First-principles data

We ran PET-MAD-S 1.6 (machine-learned potential) on tetragonal CuNb₄Sc in #123 and found that its volume is 17.7 Å³/atom.

When RbCaCO3F in P-6m2 (on the lattice of RbSrCO3F) is calculated with DFT-r2SCAN, the lowest optical-branch frequency at the BZ center (negative for an imaginary mode) is -96.15 cm⁻¹, the orientationally averaged electronic relative permittivity ε_r,∞ is 2.294, the mean long-wavelength refractive index is 1.514 and the extraordinary minus ordinary refractive index is -0.111.

We ran SevenNet-0 (machine-learned potential) on hexagonal As₂AuBa₂Hg in #187 and found that its incompressibility is 42 GPa.

When monoclinic S₆SeTeW₄ in #8 is calculated with vdW-DF-C09 (remark: doubtful), the conduction-band effective mass is 0.52 mₑ.

When monoclinic Br₆F₃Lu₂Y in #12 is calculated with optB88-vdW, the volume is 27.6 Å³/atom.

When tetragonal As₂Cr₃O₂Sr₂ in #119 (-3% (001) biaxial strain) is calculated with DFT-r2SCAN, the calculated band gap is 0.00 eV.

We ran r²SCAN+rVV10 on SnPbSeTe in Pmc21 and found that its formation energy per atom is -0.46 eV/atom.

We ran DFT-r2SCAN on Ga3AlN2As2 in R3m and found that its volume is 16.6 Å³/atom.

We ran DSH+SOC on monoclinic Al₂GeP₂Si in #8 and found that its calculated band gap is 1.49 eV.

When triclinic Al₄Cl₄SSe₃ in #1 is calculated with vdW-DF-cx (remark: doubtful: it includes the strain energy of another functional's geometry), the energy relative to the composition-weighted average of AlSCl and AlSeCl in their C2/m forms is 1.689 meV/atom.

When monoclinic BiCrCuO₆Sc in #8 is calculated with DFT-PBEsol (remark: doubtful: the cell and its end members may not have kept one structure), the energy relative to the composition-weighted average of CuBi₂CrO₆ and CuSc₂CrO₆ in their C2/m forms is 20.57 meV/atom.

When rhombohedral O₉Se₄ in #148 (-1% (0001) biaxial strain) is calculated with MACE-MPA-0+D3(BJ) (machine-learned potential), the lowest optical-branch frequency at the BZ center (negative for an imaginary mode) is 66.02 cm⁻¹.